| Crystal | Symmetry | Case | Functional | Strain energy [meV atom⁻¹] | Direction-averaged in-plane stress σip (positive for tension) [GPa] |
|---|---|---|---|---|---|
| SnF₂Br₂ | Cmmm | (010) biaxial strain, ε = +1.2% | rVV10 | 2.705 | 1.239 |
| Al₇GaN₈ | P3m1 | -2.25% biaxial (0001) strain at constant perpendicular cell length | SevenNet-l3i5 (machine-learned potential) | 17.71 | -12.31 |